{"formula": "antiparallel bilayer PtSe2 with AbC AcB stacking", "case": "layers pressed together at 1 GPa, registry given from bottom to top, anions as capital letters", "xc": "HSE06 on r2SCAN+rVV10 geometries", "remark": "not checked against measurements", "theoretical energy band gap [eV]": 1.10}
{"formula": "isolated neutral Fe–Mo atom pair", "case": "different orbitals for different spins, lowest state found", "xc": "scalar-relativistic r2SCAN", "twice the total spin projection (2S_z) at 0.6 Å": 4, "twice the total spin projection (2S_z) at 0.7 Å": 2, "twice the total spin projection (2S_z) at 0.8 Å": 2, "twice the total spin projection (2S_z) at 0.9 Å": 2, "twice the total spin projection (2S_z) at 1 Å": 2, "twice the total spin projection (2S_z) at 1.5 Å": 2}
{"formula": "In-doped wurtzite AlN with In on 33.3% of cation sites", "case": "(0001) film, 0% epitaxial strain, one Al32In16N48 SQS supercell, single-domain state", "xc": "r2SCAN", "remark": "not checked against measurements", "piezoelectric stress constant e33 [C m⁻²]": 1.26, "piezoelectric stress constant e31 [C m⁻²]": -0.57, "piezoelectric stress constant e15 [C m⁻²]": -0.37, "substrate-clamped piezoelectric coefficient (e31,f) [C m⁻²]": -0.96}
{"formula": "dissociation of aqueous [WF5(OH)] into H⁺ and [WOF5]⁻", "xc": "ωB97M-V/C-PCM//B3LYP-D4 with no outer waters and a literature proton hydration energy", "remark": "the same calculation in ωB97M-V/SMD missed its lab check", "acid dissociation constant (pKa) at 25 °C": -20.4}
{"formula": "appearance of H⁺ from gaseous SiH(SH) under electron impact (co-products: Si(SH) + 2 e⁻)", "xc": "B2GP-PLYP-D3(BJ)//ωB97X-D3(BJ)", "remark": "not checked against measurements", "thermochemical threshold Eth(0 K) [eV]": 16.67}
{"formula": "reaction Si(CF3)F2(g) + e⁻ → SiF2(g) + CF3⁻(g)", "xc": "r2SCAN-D4//ωB97X-D3(BJ)", "remark": "not checked against measurements", "thermochemical threshold Eth(0 K) [eV]": 0.06}
{"formula": "a-Ga2O3", "case": "Ga atom (with a share of the trapped electrons; neighbours O at 1.98, 1.99 and 2.20 Å; nearest metal Ga at 2.96 Å; 1.98 Å from the defect) at interstitial H (charge -1; as a hydroxyl; nearest metals Ga at 2.0 Å, Ga at 2.5 Å, Ga at 2.5 Å, Ga at 3.1 Å and Ga at 3.7 Å)", "xc": "r2SCAN", "remark": "such values missed their lab check; a learned potential made the glass; metals trap two of the electrons, and in HSE06 such forms are almost never as stable as charge +1", "C_Q (e²qQ/h) of ⁷¹Ga [MHz]": 32.9, "EFG asymmetry parameter η": 0.80}
{"formula": "W (110), bare", "case": "reaction Mo(CO)6 → Mo(CO)5* + CO* at a full inhibitor layer of 1-hexyne (bound by BuCCH → C6H9* + ½ H2; 5.4 per nm²), less one molecule per cell,, in-plane cell area 1.48 nm², pressure of the gas 10 Pa", "xc": "transition-state theory on optB88-vdW//r2SCAN+rVV10", "remark": "not checked against measurements; a structure isn't fully relaxed; an upper limit; from a constrained structure, not a true saddle; its electronic state is in doubt; other bonds change too; the final products' energy is unknown; the top may be a constrained point on the way into the layer; the true top may be higher; with estimated vibrations", "lg(r_net / s⁻¹) per site, competing pathways excluded, T = 150 °C": -23.7, "lg(r_net / s⁻¹) per site, competing pathways excluded, T = 250 °C": -19.7, "lg(r_net / s⁻¹) per site, competing pathways excluded, T = 350 °C": -16.9}
{"formula": "unpassivated silicon (100) in the p(2×2) tilted-dimer structure", "case": "surface Si atom (bonded to 3 Si, and to O of the adsorbate; 0.4 Å below the adsorbate-free surface's top heavy atom; one of 2 alike) beside intact adsorbed SO2, coverage = 0.85/nm2", "xc": "r2SCAN on r2SCAN+rVV10 geometries", "Bader effective charge of silicon in the ground state [e]": 0.70, "Bader charge of Si with the core hole (hole charge included) [e]": -0.36, "CLS_max − CLS_min for Si 2p3/2 over like atoms (initial state) [eV]": 0.21}
{"formula": "one Ru atom on substrate-free monolayer 1H-MoSe2 with an isolated O_Se point defect in the top Se sublayer", "xc": "r2SCAN+rVV10", "remark": "this method missed its lab check", "E_ads at the most favorable site, referenced to the isolated atom, positive for binding [eV]": 2.86, "ETS (through-sheet penetration, free atom = 0) [eV]": -1.31, "adsorption energy at the most stable site relative to bulk Ru, negative if more stable than the bulk [eV]": 3.81, "E_f of the penetration transition state (μ_Ru = bulk Ru) [eV]": 5.36, "energy at the most stable site relative to an adatom on the pristine sheet [eV]": -0.40, "transition-state energy for passing through the sheet, relative to an adatom on the pristine sheet [eV]": 1.16}
{"formula": "amorphous SiO2 with 4.1 F per nm²", "case": "reaction F* + HfCp(NMe2)3 → NMe2* + Hf(C5H5)F(NMe2)2 (HfCp(NMe2)3 = (cyclopentadienyl)tris(dimethylamido)hafnium), 1.45 nm² cell", "xc": "r2SCAN+rVV10", "remark": "this method missed its lab check on barriers; a higher saddle may lie on the way; a lower path may exist; one patch of a glass that a learned potential made; the slab has a lower form", "activation barrier from the adsorbed state [eV]": 0.00, "ETS − E(separated reactants) [eV]": -0.89, "largest step barrier relative to a minimum on the path [eV]": 0.16}
{"formula": "gaseous Mo(NtBu)", "case": "name: (tert-butylimido)molybdenum", "xc": "ωB97M-V//ωB97X-D3(BJ)", "remark": "a ground state's spin is unsure", "ΔE for cation relaxation from the neutral equilibrium structure [eV]": -0.01, "anion relaxation energy (E_relaxed − E_neutral geometry) [eV]": -0.31}
{"formula": "OH⁻-induced Si–Si cleavage of SiHF2-SiH3 in water (cluster model for Si)", "case": "associative pathway, 3 additional explicit waters, etchant concentration 1 mol/L", "xc": "PBE0-D3(BJ)/SMD//B3LYP-D4", "remark": "this method missed its lab check; the change with temperature is unreliable", "log10 of the Eyring rate constant per bond (s⁻¹) at 80 °C and 1 M etchant": 6.1}
{"formula": "zinc-blende GaAs", "case": "Zr replacing Ga (Zr_Ga), 1×10²⁰ cm⁻³ of defects in the +1 charge state, neglecting phonon-carrier scattering", "xc": "r2SCAN + T-matrix and Boltzmann transport", "remark": "this method missed its lab check on dopants that give free carriers; the defect's scattering is probably a little low", "reduction in lattice thermal conductivity at 300 K [%]": 43, "added lattice thermal resistivity Δ(1/κL) at 300 K [m K/kW]": 18}
{"formula": "diamond-cubic Ge", "case": "Se on a lattice site (Se_Ge)", "xc": "DD-RSH-CAM", "remark": "an unsure finite-size correction; spin-orbit coupling matters here, and is left out; this method missed its lab check", "ε(1+/0) − Ev [eV]": 0.50, "Ec − ε(1+/0) [eV]": 0.21, "measured": "Ge (Fd-3m): defect level below the conduction band = 0.28 eV (for Se, 300 K, donor)"}
{"formula": "gaseous ZnEtI", "case": "name: ethyliodozinc", "xc": "ωB97X-D3(BJ)", "Zn–C interatomic distance (central atom to ligand) [Å]": 1.945, "distance between Zn and I [Å]": 2.419, "θ(C–Zn–I) [deg]": 180}
{"formula": "bare (110)-oriented molybdenum surface", "case": "surface Mo atom (bonded to 10 Mo, and to C and Co of the adsorbate; 0.1 Å above the adsorbate-free surface's top heavy atom; one of 2 alike) beside intact adsorbed CoCp2, coverage = 0.89/nm2", "xc": "RPBE ΔSCF on r2SCAN+rVV10 geometries", "remark": "its lab check passed, but had no case like this; partly dissociated, with a bond stretched by over 18%", "Mo 3d5/2 core-electron binding energy (CEBE) from EF on a scale anchored to one measured line [eV]": 227.87, "Mo 3d5/2 core-level shift with respect to the substrate line [eV]": -0.03}
{"formula": "a-HfO2 with an OH site density of 6.7 sites/nm²", "case": "pentakis(dimethylamido)tantalum adsorbed, 1.19 nm² surface unit cell", "xc": "ωB97M-V//r2SCAN+rVV10", "remark": "not checked against measurements; a lower, reacted state exists; one patch of a glass that a learned potential made", "molecular E_ads, negative for exothermic adsorption [eV]": -1.35}
{"formula": "amorphous In-Ga-Zn oxide (In:Ga:Zn = 1:3:6)", "case": "Ga atom (bonded to 4 O at 1.80 to 1.87 Å) (the 4th highest in coupling of 4 such), defect-free, quenched sample 3", "xc": "LAK on r2SCAN geometries", "remark": "such values missed their lab check; a learned potential made the glass", "C_Q (e²qQ/h) of ⁷¹Ga [MHz]": 11.7}
{"formula": "Zn_Si in IrSi(011) (Si termination, depth 2.7 Å)", "case": "indexed with b < a < c", "xc": "BEEF-vdW on rescaled rev-vdW-DF2 geometries", "remark": "the same calculation in rev-vdW-DF2 missed its lab check on pure metals", "substitution energy E_sub (Zn on the Si site, elemental solid reference states) [eV]": 1.60, "ΔE_seg (this site minus the equivalent site at 4.5 Å depth) [eV]": -0.08}
{"formula": "one extra H2O molecule (intact or dissociated into two OH groups) in amorphous In-Ga-Zn-O (In:Ga:Zn = 3:1:1)", "case": "at a site beside a void where it rests at charge 0 as two hydroxyls, with O bonded to Zn at 2.05 Å, In at 2.10 Å, In at 2.53 Å, and O bonded to In at 2.19 Å, In at 2.22 Å, In at 2.33 Å", "xc": "r2SCAN", "remark": "a learned potential made the glass; not checked against measurements, and a related check on crystals missed; one site in one model", "total energy of the two-hydroxyl configuration minus that of the molecular configuration [eV]": -0.43}
{"formula": "ruthenocene on clean Ti(0001)", "case": "adsorbed without dissociation, 0.84/nm²", "xc": "r2SCAN+rVV10", "remark": "partly dissociated, with a bond stretched by over 18%; may include a change of the slab's magnetic state; the slab's magnetism is unchecked; the slab's magnetism is probably much exaggerated; at best metastable, as a reacted form is lower in r2SCAN+rVV10", "energy cost of deforming the surface to its adsorbed geometry [eV]": 0.70, "adsorbate distortion energy [eV]": 8.76, "interaction energy between the deformed adsorbate and the deformed surface [eV]": -13.44, "nonlocal vdW term of the adsorption energy [eV]": -0.93}
{"formula": "Sn substitution for Ni at the (110) TB in MnP-type NiSi", "case": "1 solute atom per 0.68 nm²", "xc": "PBEsol", "remark": "not checked against measurements; the fracture surfaces are metastable", "ΔW_sep per solute atom (Rice-Wang), as-cleaved solute site, negative for embrittlement [eV]": -3.72}
{"formula": "gas-phase ion-pair formation e⁻ + Zr(CH2tBu)Cl3 → ZrCl3⁻ + CH2tBu⁺ (rearranged) + e⁻", "xc": "ωB97M-V//ωB97X-D3(BJ)", "remark": "not checked against measurements; a ground state's spin is unsure", "thermochemical threshold Eth(0 K) [eV]": 7.85}